HfPd₆Zn₅ (Cmmm) | HSE (remark: doubtful: it includes the strain energy of another functional's geometry) | ΔE_f -0.74 eV/atom
MnFe₅Pd₂ (Cmmm), point defect Cd_Pd, 1 out of 8 | PBEsol+DMFT | largest screened d-shell local moment in the paramagnetic phase 3.759 μB | max. instantaneous d moment 3.877 μB